Computed values

## Ba4GeP (P4/mmm), Cl substituting for P, 1 in 4
AM05 results
near-Fermi-level density of states (DOS, window half-width ≈ 0.4 eV): 0.689 states/eV per atom

## CuAuO2 (P63/mmc), (10-10) surface, 5.2 Å film
PBEsol results
near-Fermi-level density of states (DOS, window half-width ≈ 0.2 eV): 0.608 states/eV per atom
max. atomic spin moment m_s: 0.000 μB

## ZnPtSc (#189)
BEEF-vdW results
E_f: -0.87 eV/atom

## NbK3O2S2 (#42)
HISS results
conduction-band effective mass: 1.04 m0

## Fe3Cr5(0 1 0) slab (#65), 3.9 Å film
PBEsol results
remark: doubtful: the cells may be in different spin or electronic states, so their differences needn't come from the stated change
magnetization M: 0.88 μ_B/atom

## Mn6GaGe (P-6m2), Fe substituting for Mn (site 2 of 2), 1 in 18
r2SCAN results
remark: doubtful: the cells may be in different spin or electronic states, so their differences needn't come from the stated change
ΔE_sub: 0.92 eV

## ζ-diniobium pentoxide
HSE06 results
calculated largest E_g near the Fermi energy: 4.111 eV
calculated occupied-unoccupied gap: 4.111 eV
measured: Nb2O5 (amorphous): band gap = 3.4 eV

## Sn3IrMn2Sc3 (#38)
PET-OMat-S (machine-learned potential) results
incompressibility: 82 GPa

## Al3CuRu2 (#129), B_i^{0} center, 24-atom cell, from the pure elements
LDA results
remark: doubtful: it includes the strain energy of another functional's geometry
energy of formation: 2.75 eV

## UCo (I213)
r2SCAN results
E_f: -0.14 eV/atom

## wurtzite-derived Mg2SbN3 (Cmc21), (110) surface, 15.4 Å film
PBEsol+D3(BJ) results
remark: doubtful: it includes the strain energy of another functional's geometry
specific surface energy: 2.12 J/m²

## TiRhPtZn (I-4m2), (100) surface, 10.0 Å film
PBEsol results
specific surface energy: 2.46 J/m²

## Ga3CuTi3 (#12)
r2SCAN results
min. internuclear distance: 2.404 Å

## diindium trisulfide (#8), 2D sheet, 1 layer
LDA results
calculated smallest valence-to-conduction band gap at the same k-point: 1.665 eV
measured: bulk In2S3 (β, I41/amd): smallest direct gap = 2.0 eV (300 K, optical)

## double perovskite NiMnIn2O6(0 1 0) slab, 5.3 Å film
r2SCAN+rVV10 results
CBM depth below vacuum: 4.96 eV

## Sn4AgPd2(10-11) slab (#166), 3.7 Å film
r2SCAN results
remark: doubtful
near-Fermi-level density of states (DOS, window half-width ≈ 0.2 eV): 0.675 states/eV per atom